(111) face of copper, initially clean, with 9.1 Cl per nm² added, one impact of a neutral 35 eV Ar atom, along the surface normal, aimed 0.1 Å off the midpoint of the widest opening between the top atoms, line of flight 0.09 Å from Cu 0.5 Å down and 1.39 Å from Cu 2.5 Å down from the top, substrate at 0 K by r2SCAN+rVV10 on r2SCAN geometries (remark: not checked against measurements; the adsorbed layer starts crowded, so much of this may come from its strain's release; collision chains can meet their periodic images in this cell; one trajectory, not a mean) -> E_final − E_initial (relaxed slab + outgoing species at rest vs. untouched slab + free projectile) 2.00 eV
bare W(100), one impact of a neutral 15 eV He atom, incident along the normal, on a line that passes 1.21 Å from W at the top and 1.58 Å from W at the top, slab at 0 K by PBEsol on r2SCAN geometries (remark: not checked against measurements; one trajectory, not a mean; too near zero to tell its sign) -> E_final − E_initial (relaxed slab + outgoing species at rest vs. untouched slab + free projectile) -0.11 eV
Mo(110), with half a layer of O in threefold hollows (2×1), one impact of a neutral 35 eV Ar atom, incident along the normal, aimed at a point 0.1 Å from the highest Mo atom, on a line that passes 1.77 Å from O 1.1 Å above the top and 1.78 Å from O 1.1 Å above the top, slab at 0 K by PBEsol on r2SCAN geometries (remark: not checked against measurements; one trajectory, not a mean) -> E_final − E_initial (relaxed slab + outgoing species at rest vs. untouched slab + free projectile) 0.35 eV
restructured form of amorphous SiO₂ with F, one impact of a neutral 15 eV Ar atom, impacting along the normal, with in-plane distances of 0.56 Å from F (1.4 Å below the surface top) and 0.92 Å from Si (2.3 Å below the surface top), at 0 K by r2SCAN meta-GGA (remark: not checked against measurements; one trajectory, not a mean; a learned potential made the glass) -> E_final − E_initial (relaxed slab + outgoing species at rest vs. untouched slab + free projectile) 0.96 eV